DFT results

PBEsol gives tetragonal Cu2BiAlSe4 [No. 121] a volume of 24.0 Å³/atom.

PET-OMat-S (machine-learned potential) gives monoclinic Au4In3Sn3 [No. 13] a shear modulus (Hill average) of 6.50 GPa, a Young's modulus (Hill average) of 18.75 GPa, a Poisson's ratio (Hill average) of 0.442, a longitudinal speed of sound in a polycrystal of 2.505 km/s, a transverse speed of sound in a polycrystal of 0.809 km/s and an elastic Debye temperature of 93.90 K.

r2SCAN gives rhombohedral Ge5Se3Te2 [No. 166] a lattice constant a of 4.077 Å, a lattice constant c of 49.77 Å, a density of 5.946 g/cm³ and a mean distance to the nearest neighbour of 2.857 Å.

SevenNet-l3i5 (machine-learned potential) predicts that rhombohedral KInBr3 [No. 148] has a bulk modulus of 15 GPa.